Simulation summary

Within RPBE on r2SCAN geometries, solute Sn atoms in hafnium carbide (HfC) (space group Fm-3m) (element-rich limits at μi = μi(pure element) or where a vacancy formation energy reaches zero, other compounds neglected) (remark: the same calculation in r2SCAN missed its lab check; this route is in doubt) is found to have an activation energy for Hf-vacancy-mediated diffusion at equilibrium under Hf-rich conditions, referenced to the most stable site of 11.30 eV and an activation energy for Hf-vacancy-mediated diffusion at equilibrium under C-rich conditions, referenced to the most stable site of 10.18 eV. Within r2SCAN meta-GGA, solute Ti atoms in hafnium diboride (HfB2) (space group P6/mmm) (element-rich limits at μi = μi(pure element) or where a vacancy formation energy reaches zero, other compounds neglected) (remark: this method missed its lab check; may not be converged with the cell's size; this route is in doubt) is found to have an activation energy for Hf-vacancy-mediated diffusion at equilibrium under Hf-rich conditions, referenced to the most stable site of 10.92 eV and an activation energy for Hf-vacancy-mediated diffusion at equilibrium under B-rich conditions, referenced to the most stable site of 7.71 eV.